First-principles data

According to DD-RSH-CAM, the potassium magnesium copper sulfide KMgCuS2 in P2/c, monoclinic (shear strain of +3% between the [001] and [010] directions) has a calculated Eg of 4.88 eV. According to DD-r2SCANH, chalcostibite copper antimony disulfide (under biaxial strain of -1.6% in the (001) plane) has a calculated Eg of 1.68 eV. As measured, unstrained CuSbS2 (Pnma) has a band gap of 1.5 eV (approximate). According to PBEsol+SOC, EuCuSF in P4/nmm has a calculated Eg of 0.00 eV. According to CAM-B3LYP, K3Lu3Se2S4 in C2/m has a calculated Eg of 6.11 eV.